Computed values

compound	symmetry	case	method	remark	result
wurtzite zinc monoxide	-	complex of Cu replacing Zn and Li replacing Zn, charge -1, spin 1/2, about Cs symmetry, nucleus: Zn with 4 O at 1.97 to 1.98 Å, 3.25 Å from the atom with the most spin, mean of 2 alike	DD-PBE0 on HSE06 geometries	-	⁶⁷Zn quadrupolar coupling constant C_Q -0.70 MHz; local spin population from Voronoi analysis 0.002 electrons
aluminium nitride (AlN)	No. 186	cleavage fracture on a (101̄0) plane decorated with Zn_Al substitutional defects, hexagonal wurtzite, zinc sheet concentration 1.62 atoms per nm² or 1 for every 4 primitive 2D cells, uncharged cell, split between atomic planes spaced 1.79 Å, each surface exposing both Al and N	r2SCAN	on a k-mesh that may miss the band edges	calculated energy gap E_g with the separation across the cleavage plane rigidly increased by 0.25 Å 0.43 eV; calculated energy gap E_g with the separation across the cleavage plane rigidly increased by 0.45 Å 0.50 eV; calculated energy gap E_g with the separation across the cleavage plane rigidly increased by 0.65 Å 0.44 eV; calculated energy gap E_g with the separation across the cleavage plane rigidly increased by 0.9 Å 0.36 eV; calculated energy gap E_g with the separation across the cleavage plane rigidly increased by 1.4 Å 0.39 eV; calculated energy gap E_g with the separation across the cleavage plane rigidly increased by 2.2 Å 0.50 eV
amorphous In-Ga-Zn-O (In:Ga:Zn = 2:3:1)	-	O atom (bonded to 1 In and 2 Ga; to 1 In and 3 Ga without the defect; 2.60 Å from the defect) at an O vacancy holding one H (charge -1; as H on metal; the missing O was bonded to 1 In, 2 Ga and 1 Zn; nearest metals Zn at 1.6 Å, Ga at 2.0 Å, Ga at 2.1 Å, In at 2.5 Å and Ga at 2.9 Å)	HSE06 on r²SCAN geometries	such values missed their lab check; a learned potential made the glass; it may ionize in a larger cell; metals trap two of the electrons, and in HSE06 such forms are almost never as stable as charge +1	C_Q(¹⁷O) -5.10 MHz
amorphous silicon nitride with excess silicon and 13 at.% incorporated H (SiN:H, simulated as Si₅₂N₅₆H₁₆)	-	reaction Si-Si + HCl → Si-Cl + H-Si of one molecule with one Si-Si bond, at one 2.43 Å bond picked for a low transition state, with the attacked Si bonded to 1 H, 2 N and 1 Si, and the leaving Si to 3 N and 1 Si at angles of 91°, 98° and 145° to the bond	PBE0-D3(BJ) on r²SCAN+rVV10 geometries	not checked against measurements; the glass is a bond-switching model	relative energy ΔE of the reactant complex (free gas + empty glass = 0) -0.50 eV